Calculated properties

Co21Sn2B6 (space group Fm-3m) | DFT (r2SCAN) | mean phonon frequency (Co) 210 cm-1 | mean phonon frequency (Sn) 151 cm-1 | mean phonon frequency (B) 481 cm-1
Ni2Co3O8 (space group P-1) | r2SCAN+U | mean phonon frequency (Ni) 245 cm-1 | mean phonon frequency (Co) 348 cm-1 | mean phonon frequency (O) 508 cm-1
Sc3SnB (space group Pm-3m) | DFT (r2SCAN) | mean phonon frequency 246 cm-1 | Debye temperature of the mean phonon frequency 471 K | widest phonon gap 127 cm-1 | zero point energy 45.7 meV/atom | isochoric specific heat at 298 K 0.409 J/(g K)
γ-sodium borohydride | DFT (r2SCAN) | mean phonon frequency (Na) 129 cm-1 | mean phonon frequency (B) 559 cm-1 | mean phonon frequency (H) 1305 cm-1
CoPt3O8 (space group R-3m) | r2SCAN+rVV10 | mean phonon frequency (Co) 341 cm-1 | mean phonon frequency (Pt) 206 cm-1 | mean phonon frequency (O) 526 cm-1
C14 TaFe2 | DFT (r2SCAN) | mean phonon frequency (Ta) 112 cm-1 | mean phonon frequency (Fe) 237 cm-1
Ba2Mn(OH)6 (space group P21/c) | r2SCAN+U | mean phonon frequency (Ba) 96 cm-1 | mean phonon frequency (Mn) 181 cm-1 | mean phonon frequency (O) 320 cm-1 | mean phonon frequency (H) 1626 cm-1
SrAg2F8 (space group I422) | DFT (r2SCAN) | mean phonon frequency (Ag) 198 cm-1 | mean phonon frequency (Sr) 135 cm-1 | mean phonon frequency (F) 286 cm-1
α-molybdenum trioxide (space group Pnma) | r2SCAN+rVV10 | mean phonon frequency (Mo) 276 cm-1 | mean phonon frequency (O) 459 cm-1
SrGaAlSe4 (space group P4/nbm) | r2SCAN+rVV10 | mean phonon frequency (Sr) 98 cm-1 | mean phonon frequency (Ga) 177 cm-1 | mean phonon frequency (Al) 323 cm-1 | mean phonon frequency (Se) 143 cm-1
Ti6Ga2O (space group Fm-3m) | DFT (r2SCAN) | mean phonon frequency 239 cm-1 | Debye temperature of the mean phonon frequency 459 K | widest phonon gap 140 cm-1 | zero point energy 44.5 meV/atom | isochoric specific heat at 298 K 0.448 J/(g K)
BiNiSe (space group P213) | DFT (r2SCAN) | mean phonon frequency (Bi) 89 cm-1 | mean phonon frequency (Ni) 167 cm-1 | mean phonon frequency (Se) 146 cm-1
LiEu2(CN2)Br3 (space group Fd-3m) | DFT (r2SCAN) | mean phonon frequency (Li) 201 cm-1 | mean phonon frequency (Eu) 85 cm-1 | mean phonon frequency (C) 852 cm-1 | mean phonon frequency (N) 570 cm-1 | mean phonon frequency (Br) 86 cm-1
YRhGa (space group Pnma) | DFT (r2SCAN) | mean phonon frequency (Y) 133 cm-1 | mean phonon frequency (Rh) 118 cm-1 | mean phonon frequency (Ga) 151 cm-1
pyrite-type lead dioxide | DFT (r2SCAN) | mean phonon frequency (Pb) 124 cm-1 | mean phonon frequency (O) 380 cm-1
AuAsO4 (space group C2/c) | DFT (r2SCAN) | mean phonon frequency (Au) 152 cm-1 | mean phonon frequency (As) 321 cm-1 | mean phonon frequency (O) 484 cm-1
gadolinium aluminate perovskite | DFT (r2SCAN) | mean phonon frequency (Gd) 135 cm-1 | mean phonon frequency (Al) 430 cm-1 | mean phonon frequency (O) 461 cm-1
Gd3AlCrS7 (space group P1) | DFT (r2SCAN) | mean phonon frequency (Gd) 98 cm-1 | mean phonon frequency (Al) 340 cm-1 | mean phonon frequency (Cr) 178 cm-1 | mean phonon frequency (S) 239 cm-1
Ba2LuInSe5 (space group Cmc21) | r2SCAN+rVV10 | mean phonon frequency (Ba) 87 cm-1 | mean phonon frequency (Lu) 96 cm-1 | mean phonon frequency (In) 124 cm-1 | mean phonon frequency (Se) 132 cm-1
MgV5O12 (space group P1) | r2SCAN+U | mean phonon frequency (Mg) 288 cm-1 | mean phonon frequency (V) 363 cm-1 | mean phonon frequency (O) 423 cm-1
CaVF4 (space group I41md) | r2SCAN+U | mean phonon frequency (Ca) 243 cm-1 | mean phonon frequency (V) 251 cm-1 | mean phonon frequency (F) 274 cm-1
Zn2Ni3O8 (space group C2/m) | r2SCAN+U | mean phonon frequency (Zn) 178 cm-1 | mean phonon frequency (Ni) 375 cm-1 | mean phonon frequency (O) 501 cm-1
Ga-1212 Sr2EuCu2GaO7 | DFT (r2SCAN) | mean phonon frequency (Sr) 134 cm-1 | mean phonon frequency (Eu) 135 cm-1 | mean phonon frequency (Cu) 221 cm-1 | mean phonon frequency (Ga) 246 cm-1 | mean phonon frequency (O) 380 cm-1
Ag2HgSnS4 (space group I-42m) | r2SCAN+rVV10 | mean phonon frequency 163 cm-1 | Debye temperature of the mean phonon frequency 313 K | widest phonon gap 76 cm-1 | zero point energy 30.3 meV/atom | isochoric specific heat at 298 K 0.280 J/(g K)
uranium oxytribromide (space group P42/mnm) | r2SCAN+rVV10 | mean phonon frequency (U) 132 cm-1 | mean phonon frequency (O) 312 cm-1 | mean phonon frequency (Br) 100 cm-1
yttrium dititanate (space group C2/m) | DFT (r2SCAN) | mean phonon frequency (Y) 191 cm-1 | mean phonon frequency (Ti) 365 cm-1 | mean phonon frequency (O) 413 cm-1
BaSrCa2Se4 (space group P2/m) | r2SCAN+rVV10 | mean phonon frequency (Ba) 98 cm-1 | mean phonon frequency (Sr) 113 cm-1 | mean phonon frequency (Ca) 167 cm-1 | mean phonon frequency (Se) 123 cm-1
Ca4Hf4O11 (space group Pm) | DFT (r2SCAN) | mean phonon frequency (Ca) 200 cm-1 | mean phonon frequency (Hf) 158 cm-1 | mean phonon frequency (O) 401 cm-1
ZnMnTeSe (space group R3m) | r2SCAN+rVV10 | mean phonon frequency (Zn) 145 cm-1 | mean phonon frequency (Mn) 157 cm-1 | mean phonon frequency (Te) 114 cm-1 | mean phonon frequency (Se) 142 cm-1
SnSbO4 (space group Cmmm) | DFT (r2SCAN) | mean phonon frequency (Sn) 197 cm-1 | mean phonon frequency (Sb) 185 cm-1 | mean phonon frequency (O) 408 cm-1
Ba2GaGeN (space group P21/m) | r2SCAN+rVV10 | mean phonon frequency (Ba) 87 cm-1 | mean phonon frequency (Ga) 172 cm-1 | mean phonon frequency (Ge) 133 cm-1 | mean phonon frequency (N) 340 cm-1
Li2ZnCl4 (space group Fd-3m) | DFT (r2SCAN) | mean phonon frequency (Li) 240 cm-1 | mean phonon frequency (Zn) 147 cm-1 | mean phonon frequency (Cl) 167 cm-1